Simulation summary

[HSE06 with spin–orbit coupling] Sn₀.₀₆₂₅Si₀.₉₃₇₅/Ge₀.₄₃₇₅Si₀.₅₆₂₅ heterojunction (substrate: Si(110)): conduction-band offset (Ge0.4375Si0.5625 minus Sn0.0625Si0.9375) = 0.170 eV, valence-band offset (Sn0.0625Si0.9375 minus Ge0.4375Si0.5625) = -0.197 eV, calculated energy gap of Sn0.0625Si0.9375 = 0.778 eV, calculated energy gap of Ge0.4375Si0.5625 = 0.752 eV